First-principles data

Crystal, Symmetry, Case, Method, Result
Sn3C2Ge, P3m1, at 6 GPa, DFT-r2SCAN, electronic density of states near the Fermi level (within about 0.4 eV) 0.158 states/eV per atom
Co3Ag, I4/mmm, no spin, DFT-PBE, electronic density of states near the Fermi level (within about 0.4 eV) 2.454 states/eV per atom; energy relative to the ferromagnetically initialized state 303.2 meV per Co atom
W2GeSi3, Cmmm, -3% uniaxial strain along [100], DFT-r2SCAN, electronic density of states near the Fermi level (within about 0.4 eV) 0.140 states/eV per atom; ΔE vs. the undeformed cell 15.34 meV atom⁻¹; axial stress under uniaxial loading (tensile positive) -12.19 GPa
Sn2VWS8, C2/m, +1.5% uniaxial strain along [010], DFT-r2SCAN, electronic density of states near the Fermi level (within about 0.4 eV) 0.482 states/eV per atom; ΔE vs. the undeformed cell 0.647 meV atom⁻¹; axial stress under uniaxial loading (tensile positive) 0.637 GPa
ReMo2TaS8, P2/m, at 4.5 GPa, DFT (LDA), electronic density of states near the Fermi level (within about 0.4 eV) 0.497 states/eV per atom
Pb3Ge5, Pm, -, DFT-r2SCAN, electronic density of states near the Fermi level (within about 0.4 eV) 0.159 states/eV per atom
Zr3HfS8, R-3m, at 7.5 GPa, rev-vdW-DF2, electronic density of states near the Fermi level (within about 0.4 eV) 0.239 states/eV per atom
NiRu3Si8, R-3m, on the lattice of Co3NiSi8, LAK, electronic density of states near the Fermi level (within about 0.4 eV) 0.370 states/eV per atom